scalar-relativistic r2SCAN predicts that an isolated pair of neutral Si and Cr atoms (lowest electronic state found) has an energy of the next electron configuration found above the lowest (1.1 Å apart) of 0.07 eV, an energy of the next electron configuration found above the lowest (1.2 Å apart) of 0.32 eV, an energy of the next electron configuration found above the lowest (1.8 Å apart) of 0.85 eV and an energy of the next electron configuration found above the lowest (2 Å apart) of 0.31 eV.
scalar-relativistic r2SCAN predicts that an isolated pair of neutral Co and Bi atoms (lowest electronic state found) has an energy of the next electron configuration found above the lowest (0.8 Å apart) of 0.08 eV, an energy of the next electron configuration found above the lowest (0.9 Å apart) of 0.24 eV, an energy of the next electron configuration found above the lowest (1 Å apart) of 0.10 eV, an energy of the next electron configuration found above the lowest (1.1 Å apart) of 0.41 eV, an energy of the next electron configuration found above the lowest (1.3 Å apart) of 0.68 eV and an energy of the next electron configuration found above the lowest (1.4 Å apart) of 0.18 eV.
scalar-relativistic r2SCAN gives a free pair of neutral calcium and zirconium atoms (minimum-energy electronic state among those found) an energy of the next electron configuration found above the lowest (2.2 Å apart) of 0.41 eV, an energy of the next electron configuration found above the lowest (2.4 Å apart) of 0.39 eV and an energy of the next electron configuration found above the lowest (2.6 Å apart) of 0.33 eV.
scalar-relativistic r2SCAN gives a free pair of neutral chlorine and yttrium atoms (minimum-energy electronic state among those found) an energy of the next electron configuration found above the lowest (0.2 Å apart) of 0.72 eV, an energy of the next electron configuration found above the lowest (0.25 Å apart) of 0.47 eV, an energy of the next electron configuration found above the lowest (0.3 Å apart) of 0.29 eV, an energy of the next electron configuration found above the lowest (0.35 Å apart) of 0.24 eV, an energy of the next electron configuration found above the lowest (0.4 Å apart) of 0.97 eV and an energy of the next electron configuration found above the lowest (0.9 Å apart) of 0.64 eV.
scalar-relativistic r2SCAN gives a free pair of neutral technetium and indium atoms (minimum-energy electronic state among those found) an energy of the next electron configuration found above the lowest (0.35 Å apart) of 0.64 eV, an energy of the next electron configuration found above the lowest (0.4 Å apart) of 0.70 eV, an energy of the next electron configuration found above the lowest (0.45 Å apart) of 0.59 eV, an energy of the next electron configuration found above the lowest (0.5 Å apart) of 0.06 eV, an energy of the next electron configuration found above the lowest (0.7 Å apart) of 0.83 eV and an energy of the next electron configuration found above the lowest (0.8 Å apart) of 0.55 eV.
scalar-relativistic r2SCAN predicts that an isolated pair of neutral Cl and Ti atoms (lowest electronic state found) has an energy of the next electron configuration found above the lowest (0.2 Å apart) of 0.71 eV, an energy of the next electron configuration found above the lowest (0.25 Å apart) of 0.43 eV, an energy of the next electron configuration found above the lowest (0.45 Å apart) of 0.19 eV, an energy of the next electron configuration found above the lowest (0.7 Å apart) of 0.09 eV, an energy of the next electron configuration found above the lowest (0.8 Å apart) of 0.19 eV and an energy of the next electron configuration found above the lowest (0.9 Å apart) of 0.77 eV.
scalar-relativistic r2SCAN gives a free pair of neutral oxygen and bismuth atoms (minimum-energy electronic state among those found) an energy of the next electron configuration found above the lowest (1.1 Å apart) of 0.22 eV.
scalar-relativistic r2SCAN gives a free pair of neutral argon and iodine atoms (minimum-energy electronic state among those found) an energy of the next electron configuration found above the lowest (0.35 Å apart) of 0.50 eV, an energy of the next electron configuration found above the lowest (0.4 Å apart) of 0.36 eV, an energy of the next electron configuration found above the lowest (0.45 Å apart) of 0.53 eV, an energy of the next electron configuration found above the lowest (0.6 Å apart) of 0.34 eV, an energy of the next electron configuration found above the lowest (0.8 Å apart) of 0.25 eV and an energy of the next electron configuration found above the lowest (0.9 Å apart) of 0.51 eV.
scalar-relativistic r2SCAN gives a free pair of neutral neon and gold atoms (minimum-energy electronic state among those found) an energy of the next electron configuration found above the lowest (0.8 Å apart) of 0.61 eV, an energy of the next electron configuration found above the lowest (0.9 Å apart) of 0.48 eV, an energy of the next electron configuration found above the lowest (1 Å apart) of 0.45 eV and an energy of the next electron configuration found above the lowest (1.1 Å apart) of 0.12 eV.
scalar-relativistic r2SCAN predicts that a free pair of neutral zinc and iridium atoms (minimum-energy electronic state among those found) has an energy of the next electron configuration found above the lowest (0.35 Å apart) of 0.10 eV, an energy of the next electron configuration found above the lowest (0.4 Å apart) of 0.27 eV, an energy of the next electron configuration found above the lowest (0.45 Å apart) of 0.14 eV, an energy of the next electron configuration found above the lowest (1.5 Å apart) of 0.47 eV, an energy of the next electron configuration found above the lowest (1.6 Å apart) of 0.01 eV and an energy of the next electron configuration found above the lowest (1.8 Å apart) of 0.27 eV.
scalar-relativistic r2SCAN gives a free pair of neutral technetium and thallium atoms (minimum-energy electronic state among those found) an energy of the next electron configuration found above the lowest (1 Å apart) of 0.13 eV, an energy of the next electron configuration found above the lowest (1.1 Å apart) of 0.04 eV, an energy of the next electron configuration found above the lowest (1.2 Å apart) of 0.06 eV, an energy of the next electron configuration found above the lowest (1.3 Å apart) of 0.30 eV, an energy of the next electron configuration found above the lowest (1.4 Å apart) of 0.45 eV and an energy of the next electron configuration found above the lowest (1.5 Å apart) of 0.30 eV.
scalar-relativistic r2SCAN predicts that a free pair of neutral rhenium atoms (minimum-energy electronic state among those found) has an energy of the next electron configuration found above the lowest (1.6 Å apart) of 0.13 eV, an energy of the next electron configuration found above the lowest (1.8 Å apart) of 0.14 eV and an energy of the next electron configuration found above the lowest (2 Å apart) of 0.12 eV.
scalar-relativistic r2SCAN gives an isolated pair of neutral Nb and Sn atoms (lowest electronic state found) an energy of the next electron configuration found above the lowest (0.8 Å apart) of 0.11 eV, an energy of the next electron configuration found above the lowest (0.9 Å apart) of 0.19 eV, an energy of the next electron configuration found above the lowest (1 Å apart) of 0.02 eV, an energy of the next electron configuration found above the lowest (1.1 Å apart) of 0.52 eV, an energy of the next electron configuration found above the lowest (1.2 Å apart) of 0.69 eV and an energy of the next electron configuration found above the lowest (1.3 Å apart) of 0.05 eV.
scalar-relativistic r2SCAN predicts that a free pair of neutral vanadium and palladium atoms (minimum-energy electronic state among those found) has an energy of the next electron configuration found above the lowest (1 Å apart) of 0.04 eV, an energy of the next electron configuration found above the lowest (1.1 Å apart) of 0.27 eV, an energy of the next electron configuration found above the lowest (1.2 Å apart) of 0.03 eV, an energy of the next electron configuration found above the lowest (1.3 Å apart) of 0.33 eV, an energy of the next electron configuration found above the lowest (1.4 Å apart) of 0.60 eV and an energy of the next electron configuration found above the lowest (1.5 Å apart) of 0.60 eV.
scalar-relativistic r2SCAN gives a free pair of neutral potassium and platinum atoms (minimum-energy electronic state among those found) an energy of the next electron configuration found above the lowest (0.3 Å apart) of 0.62 eV, an energy of the next electron configuration found above the lowest (0.35 Å apart) of 0.30 eV, an energy of the next electron configuration found above the lowest (0.4 Å apart) of 0.33 eV, an energy of the next electron configuration found above the lowest (0.45 Å apart) of 0.96 eV, an energy of the next electron configuration found above the lowest (0.5 Å apart) of 0.53 eV and an energy of the next electron configuration found above the lowest (0.6 Å apart) of 0.28 eV.
scalar-relativistic r2SCAN predicts that an isolated pair of neutral Mg and In atoms (lowest electronic state found) has an energy of the next electron configuration found above the lowest (1.8 Å apart) of 0.31 eV, an energy of the next electron configuration found above the lowest (2 Å apart) of 0.06 eV, an energy of the next electron configuration found above the lowest (2.2 Å apart) of 0.42 eV, an energy of the next electron configuration found above the lowest (2.4 Å apart) of 0.74 eV, an energy of the next electron configuration found above the lowest (2.6 Å apart) of 0.71 eV and an energy of the next electron configuration found above the lowest (2.8 Å apart) of 0.50 eV.
scalar-relativistic r2SCAN gives a free pair of neutral sodium and lanthanum atoms (minimum-energy electronic state among those found) an energy of the next electron configuration found above the lowest (0.2 Å apart) of 0.31 eV, an energy of the next electron configuration found above the lowest (0.25 Å apart) of 0.28 eV, an energy of the next electron configuration found above the lowest (0.3 Å apart) of 0.14 eV, an energy of the next electron configuration found above the lowest (0.35 Å apart) of 0.45 eV, an energy of the next electron configuration found above the lowest (0.4 Å apart) of 0.38 eV and an energy of the next electron configuration found above the lowest (0.45 Å apart) of 0.55 eV.
scalar-relativistic r2SCAN predicts that a free pair of neutral sodium and hafnium atoms (minimum-energy electronic state among those found) has an energy of the next electron configuration found above the lowest (1.3 Å apart) of 0.22 eV, an energy of the next electron configuration found above the lowest (1.4 Å apart) of 0.25 eV, an energy of the next electron configuration found above the lowest (1.5 Å apart) of 0.59 eV, an energy of the next electron configuration found above the lowest (1.6 Å apart) of 0.81 eV, an energy of the next electron configuration found above the lowest (1.8 Å apart) of 0.64 eV and an energy of the next electron configuration found above the lowest (2 Å apart) of 0.50 eV.
scalar-relativistic r2SCAN predicts that a free pair of neutral calcium and yttrium atoms (minimum-energy electronic state among those found) has an energy of the next electron configuration found above the lowest (0.7 Å apart) of 0.14 eV, an energy of the next electron configuration found above the lowest (0.8 Å apart) of 0.24 eV, an energy of the next electron configuration found above the lowest (0.9 Å apart) of 0.61 eV, an energy of the next electron configuration found above the lowest (1 Å apart) of 0.46 eV, an energy of the next electron configuration found above the lowest (1.1 Å apart) of 0.74 eV and an energy of the next electron configuration found above the lowest (1.2 Å apart) of 0.13 eV.
scalar-relativistic r2SCAN predicts that an isolated pair of neutral F and Os atoms (lowest electronic state found) has an energy of the next electron configuration found above the lowest (1.6 Å apart) of 0.72 eV.
scalar-relativistic r2SCAN gives a free pair of neutral fluorine and molybdenum atoms (minimum-energy electronic state among those found) an energy of the next electron configuration found above the lowest (0.2 Å apart) of 0.61 eV, an energy of the next electron configuration found above the lowest (0.25 Å apart) of 0.70 eV, an energy of the next electron configuration found above the lowest (0.3 Å apart) of 0.59 eV, an energy of the next electron configuration found above the lowest (0.35 Å apart) of 0.41 eV, an energy of the next electron configuration found above the lowest (0.4 Å apart) of 0.28 eV and an energy of the next electron configuration found above the lowest (0.45 Å apart) of 0.23 eV.
scalar-relativistic r2SCAN predicts that a free pair of neutral oxygen and argon atoms (minimum-energy electronic state among those found) has an energy of the next electron configuration found above the lowest (2.8 Å apart) of 0.12 eV.
scalar-relativistic r2SCAN gives a free pair of neutral sulfur and strontium atoms (minimum-energy electronic state among those found) an energy of the next electron configuration found above the lowest (1.3 Å apart) of 0.28 eV, an energy of the next electron configuration found above the lowest (1.4 Å apart) of 0.25 eV and an energy of the next electron configuration found above the lowest (1.6 Å apart) of 0.08 eV.
scalar-relativistic r2SCAN gives a free pair of neutral magnesium and strontium atoms (minimum-energy electronic state among those found) an energy of the next electron configuration found above the lowest (1.6 Å apart) of 0.84 eV, an energy of the next electron configuration found above the lowest (1.8 Å apart) of 0.70 eV, an energy of the next electron configuration found above the lowest (2 Å apart) of 0.45 eV, an energy of the next electron configuration found above the lowest (2.2 Å apart) of 0.14 eV, an energy of the next electron configuration found above the lowest (2.4 Å apart) of 0.18 eV and an energy of the next electron configuration found above the lowest (2.6 Å apart) of 0.42 eV.